Simulation summary

## monoclinic hafnium oxide (space group No. 14), carbon interstitial (C<sub>i</sub>), total magnetic moment 1 μB for q = -3 and 0 μB for q = -4, metastable configuration at q = -3
HISS results
remark: one charge is never the lowest (negative U); the same atoms are lower as another defect; an unsure charge correction; such values missed their lab check
relaxation energy in charge state -3, from the equilibrium geometry of charge state -4: 1.30 eV
Huang-Rhys parameter for charge state -3, from the relaxed geometry of charge state -4: 47
effective vibrational energy ħΩ of the charge -3 state along the -3/-4 configuration coordinate: 24 meV
relaxation energy in charge state -4, from the equilibrium geometry of charge state -3: 1.42 eV
Huang-Rhys parameter for charge state -4, from the relaxed geometry of charge state -3: 48
effective vibrational energy ħΩ of the charge -4 state along the -3/-4 configuration coordinate: 25 meV

## alpha-quartz SiO2 (space group P3221), vacancy of O next to a vacancy of Si, net spin 0 μB at charge 0 and 1 μB at charge -1, in a metastable form at charge -1
HSE06 results
remark: a lower electronic state was found; such values missed their lab check
relaxation energy in charge state 0, from the equilibrium geometry of charge state -1: 3.12 eV
relaxation energy in charge state -1, from the equilibrium geometry of charge state 0: 4.28 eV